Computed values

When TiIrNi2Ge2 in P4mm is calculated with optPBE-vdW, the DOS within ~0.4 eV of E<sub>F</sub> is 0.976 states/eV per atom.
When the (100) surface of Pd8Al2Sb in C2/m (13.2 Å film) is calculated with DFT-HSE06, the work function Φ is 4.47 eV.
We ran rVV10 on substitutional tellurium on the bromine site in Y<sub>2</sub>O<sub>2</sub>BrI in P4mm, #99 (1 in 4) (remark: doubtful: differences from other cells or methods may come from unequal k-meshes, smearings or other settings) and found that its maximum local spin moment is 0.567 Bohr magnetons.
When substitutional copper on the manganese site in L21 MnCo<sub>2</sub>Al (1 in 8) is calculated with DFT (LDA), the DOS within ~0.4 eV of E<sub>F</sub> is 0.833 states/eV per atom, the spin polarization near E<sub>F</sub> is 46.89 %, the total spin magnetic moment of the cell is 29 Bohr magnetons and the maximum local spin moment is 2.577 Bohr magnetons.
We ran vdW-DF2 on a neutral vacant potassium site in Rb<sub>3</sub>KAu<sub>2</sub>Sb<sub>2</sub> in Pm, #6 (32-atom cell) (remark: doubtful) and found that its total spin magnetic moment of the cell is 0.289 Bohr magnetons and its maximum local spin moment is 0.032 Bohr magnetons.
When CoMn2S4 in C2/m is calculated with PBEsol+DMFT (remark: not the ground state), the maximum dynamically screened moment of a d shell in the paramagnetic state is 1.335 Bohr magnetons, the largest instantaneous d-electron local moment is 2.280 Bohr magnetons and the quasiparticle mass enhancement is 2.798.
We ran DFT-HSE06 on the RbBiF<sub>6</sub>(11-20) surface in R-3, #148 (15.7 Å film) and found that its E<sub>vac</sub> − E<sub>CBM</sub> is 6.12 eV.
When substitutional oxygen on the nitrogen site (site 6 of 8) in HfZr<sub>2</sub>Ti<sub>5</sub>N<sub>8</sub> in R3m, #160 (12.5% O) is calculated with DFT-r2SCAN, the DOS within ~0.4 eV of E<sub>F</sub> is 0.401 states/eV per atom.
We ran r2SCAN+SOC on the HfNb<sub>2</sub>CN<sub>2</sub>(110) surface in I4mm, #107 (8.9 Å film) (remark: doubtful: it includes the strain energy of another functional's geometry) and found that its γ<sub>surf</sub> is 1.57 J m⁻².
We ran vdW-DF3-opt1 on a neutral carbon interstitial defect in Ba<sub>3</sub>Sc<sub>2</sub>BiO<sub>9</sub> in P-3m1, #164 (30-atom cell, from the pure elements) (remark: doubtful: it includes the strain energy of another functional's geometry) and found that its ΔE<sub>f</sub> is -1.87 eV.
When Ru<sub>3</sub>Co<sub>2</sub>Ni in P3m1, #156 is calculated with DFT-PBEsol, the transverse acoustic velocity v<sub>T</sub> in polycrystalline form is 3.631 km s⁻¹ and the elastic Debye temperature θ<sub>D</sub> is 524.5 K.
We ran DFT-r2SCAN on AlTaO<sub>4</sub> in P2/c, #13 and found that its incompressibility is 233 GPa.